| compound | symmetry | functional | remark | formation energy from the elements [eV/atom] |
|---|---|---|---|---|
| PbGeO$_2$ | P4/nmm | rev-vdW-DF2 | - | -1.2 |
| LaRu3As2 | P6/mmm | LDA | doubtful: it includes the strain energy of another functional's geometry | -0.5 |
| InB$_3$N$_4$ | Imm2 | PET-OMAD-S (machine-learned potential) | doubtful: it includes the strain energy of another functional's geometry | -0.2 |
| In$_3$SbSeTe$_5$ | Cm | PBEsol+D3 | doubtful: it includes the strain energy of another functional's geometry | -0.3 |